Formula, Case, Theory, Remark, Mean Cl-Hf ICOHP for added Cl bonded to 1 Hf [eV], "Mean BO(Cl–Hf) by ICOBI, added Cl bonded to 1 Hf"
"hydroxyl-terminated monoclinic HfO2(001) with 7.6 bridging OH/nm², loaded with 7.6 HCl/nm²", A = 1.05 nm² per surface cell, r2SCAN+rVV10, from a provisional projection, -3.65, 0.57